{"compound": "BaPt4B4", "space_group": "I4/m", "method": "DFT (r2SCAN)", "volume [Å³/atom]": 14.2}
{"compound": "SrGeS3", "space_group": "C2/m", "method": "r2SCAN+rVV10", "hole mass (at 19° from the normal to the bc plane) [m_e]": 0.83, "hole mass (at 19° from c) [m_e]": 1.2, "hole mass (along b) [m_e]": 1.3}
{"compound": "HgAlTeI", "space_group": "P3m1", "method": "r2SCAN+rVV10", "energy above hull [meV/atom]": 82, "cohesive energy [eV/atom]": 2.52, "density [g/cm³]": 5.65, "formation energy with spin-orbit coupling [eV/atom]": -0.372}
{"compound": "MgHf2Rh4Zn", "space_group": "R-3m", "method": "DFT (r2SCAN)", "interband ε2 (0.5 eV)": 70, "interband ε2 (0.75 eV)": 62, "interband ε2 (1 eV)": 52, "interband ε2 (1.25 eV)": 41, "interband ε2 (1.5 eV)": 26, "interband ε2 (2 eV)": 11}
{"compound": "C4H12CuN10O2", "space_group": "P21/c", "method": "r2SCAN+rVV10", "energy above hull [meV/atom]": 204, "cohesive energy [eV/atom]": 4.22, "density [g/cm³]": 1.93}
{"compound": "Cs4LaAc3Se8", "space_group": "R-3m", "method": "r2SCAN+rVV10", "nearest neighbours (La–Se) [Å]": 3.06, "nearest neighbours (Ac–Se) [Å]": 3.12, "nearest neighbours (Cs–Se) [Å]": 3.63}
{"compound": "K2SO3", "space_group": "P-3m1", "method": "DFT (r2SCAN)", "electrons per atom (filled shells, K 3p)": 6.0, "band centre from the valence band top (filled shells, K 3p) [eV]": -12.42, "electrons per atom (filled shells, S 3p)": 2.1, "band centre from the valence band top (filled shells, S 3p) [eV]": -5.05, "electrons per atom (filled shells, O 2p)": 4.9, "band centre from the valence band top (filled shells, O 2p) [eV]": -3.02}
{"compound": "K6SI2Cl2", "space_group": "C2/m", "method": "hybrid DFT (HSE06)", "theoretical band gap [eV]": 2.98}
{"compound": "(NH4)2C2O4·H2O", "space_group": "P21212", "method": "r2SCAN+rVV10", "nearest neighbours (H–O) [Å]": 0.99, "nearest neighbours (H–N) [Å]": 1.04, "nearest neighbours (C–O) [Å]": 1.26}
{"compound": "SrCaCoN2", "space_group": "C2/m", "method": "hybrid DFT (HSE06)", "theoretical band gap [eV]": 1.85}
{"compound": "Pd8In2Sn", "space_group": "Immm", "method": "DFT (r2SCAN)", "interband ε2 (3 eV)": 8.7, "interband ε2 (5 eV)": 5.3}
{"compound": "Sc4GeSiC", "space_group": "Cmcm", "method": "DFT (r2SCAN)", "mean Bader basin volume (Sc) [Å³]": 11.5, "mean Bader basin volume (Ge) [Å³]": 35.3, "mean Bader basin volume (Si) [Å³]": 35.5, "mean Bader basin volume (C) [Å³]": 15.5}
{"compound": "In2Te2Se", "space_group": "Cc", "method": "r2SCAN+rVV10", "bulk over shear modulus": 1.89, "longitudinal sound speed [km/s]": 2.71, "transverse sound speed [km/s]": 1.51, "mean sound speed [km/s]": 1.68, "Debye temperature [K]": 155, "minimum lattice thermal conductivity [W/(m K)]": 0.30}
{"compound": "Cs3Y3USe8", "space_group": "R-3m", "method": "r2SCAN+rVV10", "electrons per atom (filled shells, Cs 5p)": 6.0, "band centre from the valence band top (filled shells, Cs 5p) [eV]": -9.09, "electrons per atom (filled shells, Y 4d)": 1.7, "electrons per atom (filled shells, U 6d)": 2.3, "electrons per atom (filled shells, U 5f)": 2.8, "band centre from the valence band top (filled shells, U 5f) [eV]": -0.84}
{"compound": "Ti2FeAl", "space_group": "P4/mmm", "method": "DFT (r2SCAN)", "plasma frequency [eV]": 3.46, "rms Fermi velocity [×10⁵ m/s]": 3.25, "resistivity times mean free path [×10⁻¹⁶ Ω m²]": 14.8, "lowest plasma frequency [eV]": 2.56, "highest plasma frequency [eV]": 3.83, "resistivity times mean free path along best axis [×10⁻¹⁶ Ω m²]": 12.3}
{"compound": "YAgSeS", "space_group": "Cmm2", "method": "DFT (r2SCAN)", "energy of formation [eV/atom]": -1.49}
{"compound": "YInBr4", "space_group": "C2/m", "method": "r2SCAN+rVV10", "electrons per atom (filled shells, Y 4d)": 1.7, "electrons per atom (filled shells, In 5s)": 1.9, "band centre from the valence band top (filled shells, In 5s) [eV]": -2.29, "electrons per atom (filled shells, In 5p)": 0.8, "electrons per atom (filled shells, Br 4p)": 5.4, "band centre from the valence band top (filled shells, Br 4p) [eV]": -2.60}
{"compound": "LaCoGe3", "space_group": "Cmmm", "method": "DFT (r2SCAN)", "resistivity times mean free path along worst axis [×10⁻¹⁶ Ω m²]": 46.7, "spin polarisation of current [%]": 13}
{"compound": "C18H12N2O2", "space_group": "P-1", "method": "r2SCAN+rVV10", "mean Bader basin volume (C) [Å³]": 10.5, "mean Bader basin volume (H) [Å³]": 6.2, "mean Bader basin volume (O) [Å³]": 12.9, "mean Bader basin volume (N) [Å³]": 15.4}
{"compound": "Y3Zn9Al2", "space_group": "Immm", "method": "DFT (r2SCAN)", "interband ε2 (3 eV)": 13, "interband ε2 (5 eV)": 8.2}
{"compound": "CoPdSi", "space_group": "P4/nmm", "method": "DFT (r2SCAN)", "volume [Å³/atom]": 12.5}
{"compound": "Fe3GaSi2", "space_group": "P6/mmm", "method": "DFT (r2SCAN)", "log moment slope with log volume": 1.44, "hydrostatic bulk modulus [GPa]": 150}
{"compound": "K3TlBi2Se6", "space_group": "C2/m", "method": "r2SCAN+rVV10", "field gradient Vzz (Tl) [×10²¹ V/m²]": 2.26, "field gradient's asymmetry (Tl)": 0.01, "field gradient Vzz (Bi) [×10²¹ V/m²]": 1.38, "field gradient's asymmetry (Bi)": 0.06, "quadrupole coupling size (Bi) [MHz]": 14.1, "highest NQR line (Bi) [MHz]": 2.35}
{"compound": "Tl2Mg(SeO3)2", "space_group": "R-3m", "method": "DFT (r2SCAN)", "hole mass (in the ab plane) [m_e]": 2.0, "hole mass (along c) [m_e]": 0.92}
{"compound": "BaYb2CoO5", "space_group": "Pnma", "method": "r2SCAN+U", "net moment [μB/atom]": 0.33}
{"compound": "Ca3Ir2C", "space_group": "C2/c", "method": "DFT (r2SCAN)", "reflectance (450 nm) [%]": 38, "reflectance (550 nm) [%]": 42, "reflectance (633 nm) [%]": 43, "reflectance (650 nm) [%]": 43}
{"compound": "ilmenite-type CoMnO3", "method": "r2SCAN+U shifted to the HSE06 gap", "theoretical onset above band gap [eV]": 0.04, "onset of direct absorption at 10 per μm [eV]": 2.59, "direct absorption at 589 nm [per μm]": 0.00, "efficiency of an ideal solar cell 0.5 μm thick by direct absorption [%]": 15.2}
{"compound": "Nb14AlSn", "space_group": "P4/mmm", "method": "DFT (r2SCAN)", "states at the Fermi level [per eV per atom]": 0.97}
{"compound": "AgPdNpO6", "space_group": "C2/c", "method": "DFT (r2SCAN)", "net moment [μB/atom]": 0.21}
{"compound": "LiCdPSe4", "space_group": "I-4", "method": "r2SCAN+rVV10", "electron mass (in the ab plane) [m_e]": 1.4, "electron mass (along c) [m_e]": 0.88}
{"compound": "Sr3Ca13", "space_group": "Amm2", "method": "DFT (r2SCAN)", "elastic constant (C44) [GPa]": 14.9, "elastic constant (C55) [GPa]": 16.0, "elastic constant (C66) [GPa]": 16.2}
{"compound": "C10H12N2O2", "space_group": "P-1", "method": "r2SCAN+rVV10", "mean Bader basin volume (C) [Å³]": 9.5, "mean Bader basin volume (H) [Å³]": 5.8, "mean Bader basin volume (O) [Å³]": 15.1, "mean Bader basin volume (N) [Å³]": 13.4}